Simulation summary

* OH-terminated α-cristobalite SiO$_2$(101), 4.9 single SiOH/nm², reaction O-Sn(NMe2)3* → O-SnH(NMe2)2* + MeN=CH2 (β-hydride elimination; following O-H* + Sn(NMe2)4 → O-Sn(NMe2)3* + HNMe2; the grafted Sn is bonded to one O of the surface), 1.63 nm² cell: r²SCAN+rVV10 (remark: not checked against measurements) reaction energy (to the separated products, at the best site found) 1.37 eV
* amorphous InGaZnO$_4$, 24 In atoms, defect-free, quenched sample 3: r2SCAN meta-GGA (remark: such values missed their lab check, which had only other elements; a learned potential made the glass) mean size of the quadrupole coupling C_Q of ¹¹⁵In (over all) 202 MHz, mean size of the quadrupole coupling C_Q of ¹¹⁵In (over the 12 bonded to 5 O) 197 MHz, mean size of the quadrupole coupling C_Q of ¹¹⁵In (over the 12 bonded to 6 O) 207 MHz
* monoclinic HfO2 (P21/c), Mg on Hf's site next to interstitial H, charge 0, spin 1/2, about C1 symmetry, nucleus: Hf with 7 O at 2.06 to 2.17 Å, 2.06 Å from the atom with the most spin: r²SCAN on HSE06 geometries (remark: this charge is never the stable one) net spin on the atom (in its Voronoi cell) -0.016 electrons
* silicon (Si) (Fd$\bar{3}$m, no. 227), ordered alloy with Ti substituting for 1 of 16 Si atoms, neutral Si15Ti cell of symmetry F-43m: RPBE mean lattice constant a (of the host's cell) 5.552 Å
* Ru(0001), with a quarter layer of O in hcp hollows (2×2), O atom (bonded to N) of intact adsorbed NO, coverage 0.99 per nm²: r²SCAN on r²SCAN+rVV10 geometries Bader charge of O (ground state) -0.45 e, Bader charge of O (with the core hole, counting its charge) -0.43 e, adsorbate's gain of Bader electrons with the core hole (which overstates the charge transfer) 1.01